Simulation summary

C (Fd-3m), Ba on C's site, charge +2, 2 unpaired electrons, no free-carrier scattering, 1e20 defects/cm³ | r²SCAN + T-matrix and Boltzmann transport (remark: this method missed its lab check on dopants that give free carriers; leaves out scattering by the defect's spin or reorientation) | average rate of phonon scattering by defects at 4 THz from bond-stiffness changes alone 2.0 ns⁻¹ | average rate of phonon scattering by defects at 6 THz from bond-stiffness changes alone 13 ns⁻¹ | average rate of phonon scattering by defects at 8 THz from bond-stiffness changes alone 75 ns⁻¹ | average rate of phonon scattering by defects at 12 THz from bond-stiffness changes alone 370 ns⁻¹ | average rate of phonon scattering by defects at 16 THz from bond-stiffness changes alone 180 ns⁻¹ | average rate of phonon scattering by defects at 24 THz from bond-stiffness changes alone 150 ns⁻¹
wurtzite indium nitride (P6₃mc, #186), vanadium-on-In substitution, defect charge +2, concentration 1e20 cm⁻³, carrier-phonon scattering not included | PBEsol (partly with r²SCAN force constants) + T-matrix and Boltzmann transport (remark: the same calculation in r2SCAN missed its lab check on dopants that give free carriers; the defect's scattering is probably a little low; the change in the bonds probably reaches beyond the atoms calculated; from a small supercell, whose images affect the defect strongly; the host's gap nearly or wholly closes in this functional) | average rate of phonon scattering by defects at 0.5 THz from bond-stiffness changes alone 0.011 ns⁻¹ | average rate of phonon scattering by defects at 1 THz from bond-stiffness changes alone 0.21 ns⁻¹ | average rate of phonon scattering by defects at 1.5 THz from bond-stiffness changes alone 1.5 ns⁻¹ | average rate of phonon scattering by defects at 2 THz from bond-stiffness changes alone 7.0 ns⁻¹ | average rate of phonon scattering by defects at 3 THz from bond-stiffness changes alone 44 ns⁻¹ | average rate of phonon scattering by defects at 4 THz from bond-stiffness changes alone 63 ns⁻¹
indium gallium zinc oxide (ZnInGaO₄) (R3m, #160), point defect Cr_Zn, ordered configuration, +2 charge state, 2 unpaired spins, carrier scattering excluded, defect density 1e20 cm⁻³ | r²SCAN + T-matrix and Boltzmann transport (remark: this method missed its lab check on dopants that give free carriers; the defect's scattering is probably a little low; leaves out scattering by the defect's spin or reorientation; the real, disordered material conducts heat much less well) | average rate of phonon scattering by defects at 0.5 THz from bond-stiffness changes alone 0.016 ns⁻¹ | average rate of phonon scattering by defects at 1.5 THz from bond-stiffness changes alone 3.3 ns⁻¹
zinc-blende InP (F-43m), Ni on In's site, charge -1, 2 unpaired electrons, no free-carrier scattering, 1e20 defects/cm³ | r²SCAN + T-matrix and Boltzmann transport (remark: this method missed its lab check on dopants that give free carriers; the defect's scattering is probably a little low; leaves out scattering by the defect's spin or reorientation) | average rate of phonon scattering by defects at 0.5 THz from bond-stiffness changes alone 0.49 ns⁻¹ | average rate of phonon scattering by defects at 1 THz from bond-stiffness changes alone 32 ns⁻¹ | average rate of phonon scattering by defects at 1.5 THz from bond-stiffness changes alone 83 ns⁻¹ | average rate of phonon scattering by defects at 2 THz from bond-stiffness changes alone 45 ns⁻¹ | average rate of phonon scattering by defects at 3 THz from bond-stiffness changes alone 23 ns⁻¹
4H-silicon carbide, point defect Asᵢ, polytype 4H, defect charge +5, defect conc. 1E20/cm3, excl. free-carrier scattering | HSE06 (partly with r²SCAN force constants) + T-matrix and Boltzmann transport (remark: the same calculation in r2SCAN missed its lab check on dopants that give free carriers; the defect's scattering is probably a little low; from a small supercell, whose images affect the defect strongly) | average rate of phonon scattering by defects at 2 THz from bond-stiffness changes alone 0.12 ns⁻¹ | average rate of phonon scattering by defects at 3 THz from bond-stiffness changes alone 0.77 ns⁻¹ | average rate of phonon scattering by defects at 4 THz from bond-stiffness changes alone 3.1 ns⁻¹ | average rate of phonon scattering by defects at 6 THz from bond-stiffness changes alone 26 ns⁻¹ | average rate of phonon scattering by defects at 8 THz from bond-stiffness changes alone 180 ns⁻¹ | average rate of phonon scattering by defects at 12 THz from bond-stiffness changes alone 260 ns⁻¹
beta-gallium oxide (C2/m, #12), point defect Se_O, threefold-coordinated O site with two octahedral Ga neighbors, charge state +2, Se relaxed off-site, no free-carrier scattering, 1×10²⁰ defects/cm³ | PBEsol (partly with r²SCAN force constants) + T-matrix and Boltzmann transport (remark: the same calculation in r2SCAN missed its lab check on dopants that give free carriers; the defect's scattering is probably a little low) | average rate of phonon scattering by defects at 1.5 THz from bond-stiffness changes alone 18 ns⁻¹ | average rate of phonon scattering by defects at 2 THz from bond-stiffness changes alone 75 ns⁻¹ | average rate of phonon scattering by defects at 3 THz from bond-stiffness changes alone 110 ns⁻¹ | average rate of phonon scattering by defects at 4 THz from bond-stiffness changes alone 120 ns⁻¹ | average rate of phonon scattering by defects at 6 THz from bond-stiffness changes alone 140 ns⁻¹
zinc-blende gallium antimonide, point defect W_Ga, q = +1, S = 2/2, without phonon–carrier scattering, n_def = 1×10²⁰ cm⁻³ | PBEsol (partly with r²SCAN force constants) + T-matrix and Boltzmann transport (remark: the same calculation in r2SCAN missed its lab check on dopants that give free carriers; the defect's scattering is probably a little low; leaves out scattering by the defect's spin or reorientation; the host's gap nearly or wholly closes in this functional) | average rate of phonon scattering by defects at 0.5 THz from bond-stiffness changes alone 0.14 ns⁻¹ | average rate of phonon scattering by defects at 1 THz from bond-stiffness changes alone 4.8 ns⁻¹ | average rate of phonon scattering by defects at 1.5 THz from bond-stiffness changes alone 39 ns⁻¹ | average rate of phonon scattering by defects at 2 THz from bond-stiffness changes alone 44 ns⁻¹ | average rate of phonon scattering by defects at 3 THz from bond-stiffness changes alone 7.4 ns⁻¹